First-principles data

α2-Ti₃Ga, -1.5% biaxial strain in the (0001) plane / DFT (PBEsol) / strain component in the direction normal to (0001) 0.851 %
CaMn2As2 (P-3m1), -2% biaxial strain in the (0001) plane / DFT (PBE) / strain component in the direction normal to (0001) 1.211 %
Mo₃VS₇Se (P3m1), -1% biaxial strain in the (0001) plane / rev-vdW-DF2 / strain component in the direction normal to (0001) 0.442 %
Ga₅PAs₄ (R3m), +0.5% biaxial strain in the (0001) plane / r2SCAN meta-GGA / strain component in the direction normal to (0001) -0.230 %
Sn₃GeTe₃Se (R3m), -1% biaxial strain in the (0001) plane / DFT (PBEsol) / strain component in the direction normal to (0001) 1.277 %
Cu2ZnSnO4 (P-3m1), +1.5% biaxial strain in the (0001) plane / DFT (PBEsol) / strain component in the direction normal to (0001) -1.030 %
MoReS2Se2 (P-6m2), +1.2% biaxial strain in the (0001) plane / PBE+D3(BJ) / strain component in the direction normal to (0001) -1.017 %
Si₃C₂Sn (P3m1), +1.2% biaxial strain in the (0001) plane / DFT (PBE) / strain component in the direction normal to (0001) -0.416 %
NbMo₃S₈ (P6̄m2), -3% biaxial strain in the (0001) plane / PBE+D3(BJ) / strain component in the direction normal to (0001) 1.014 %
Y₃AlO₆ (R3), -0.8% biaxial strain in the (0001) plane / DFT (PBEsol) / strain component in the direction normal to (0001) 0.867 %
smithsonite (ZnCO₃), +1% biaxial strain in the (0001) plane / DFT (PBEsol) / strain component in the direction normal to (0001) -1.030 %
Ga₃PAsSb (P3m1), +0.75% biaxial strain in the (0001) plane / DFT (PBEsol) / strain component in the direction normal to (0001) -0.349 %
SbInNi₂O₆ (R3), +3% biaxial strain in the (0001) plane / DFT (PBEsol) / strain component in the direction normal to (0001) -3.325 %
MgZnSe₂ (P3m1), +1.6% biaxial strain in the (0001) plane / DFT (PBEsol) / strain component in the direction normal to (0001) -1.223 %
AuGaTe₂ (P3m1), -2% biaxial strain in the (0001) plane / DFT-LDA / strain component in the direction normal to (0001) 1.812 %
Zn₂SSe (P3m1), +1% biaxial strain in the (0001) plane / DFT (PBEsol) / strain component in the direction normal to (0001) -0.611 %
Y₃LuO₆ (R3), +1.2% biaxial strain in the (0001) plane / DFT (PBE) / strain component in the direction normal to (0001) -1.144 %
In₆AlP₅As₂ (R3m), +1.5% biaxial strain in the (0001) plane / DFT (PBEsol) / strain component in the direction normal to (0001) -0.870 %
Pt₃SSe₅ (P3m1), +3% biaxial strain in the (0001) plane / PBE+D3(BJ) / strain component in the direction normal to (0001) -3.921 %
Ta₂Nb₂CN₃ (P6̄m2), +0.8% biaxial strain in the (0001) plane / DFT (PBE) / strain component in the direction normal to (0001) -0.749 %
1T-PdTe₂, +1.2% biaxial strain in the (0001) plane / DFT (PBEsol) / strain component in the direction normal to (0001) -1.428 %
La₂Ru₆SiGe₃ (P6̄m2), -3.6% biaxial strain in the (0001) plane / DFT (PBEsol) / strain component in the direction normal to (0001) 3.363 %
ZrMoN2 (P-6m2), +1% biaxial strain in the (0001) plane / DFT (PBEsol) / strain component in the direction normal to (0001) -0.559 %
Y2Sc3N5 (R-3m), -0.5% biaxial strain in the (0001) plane / DFT-LDA / strain component in the direction normal to (0001) 0.254 %